Simulation summary

low-density amorphous InGaZnO4 (5.53 g/cm³), O atom (bonded to 1 In, 1 Ga and 1 Zn; 3.14 Å from the defect) at an O vacancy holding one H (charge -1; as H on metal; the missing O was bonded to 2 In, 1 Ga and 1 Zn; nearest metals Zn at 1.9 Å, Ga at 2.0 Å, In at 2.6 Å, In at 2.8 Å and Ga at 3.2 Å) by LAK on r2SCAN geometries (remark: such values missed their lab check; a learned potential made the glass; metals trap two of the electrons, and in HSE06 such forms are almost never as stable as charge +1) => quadrupole coupling C_Q of ¹⁷O 5.22 MHz